Computed values

Compound, Space group, Case, Method, Volume per atom [A^3/atom]
Ta2MoOs, "Fm-3m, No. 225", +4.5% biaxial strain in the (111) plane, DFT (r2SCAN), 17.2
Cd2OTe, I-42d, +0.75% biaxial strain in the (100) plane, DFT-PBEsol, 23.5